Simulation summary

When dilute-limit Ga incorporation in cubic Co3 Fe1 (Pm$\bar{3}$m) is calculated with r²SCAN, the dissolution energy of gallium is -0.40 eV, the Ga dissolution enthalpy under solute-saturated conditions is 0.22 eV and the change in supercell volume due to one Ga atom is 1.5 Å3.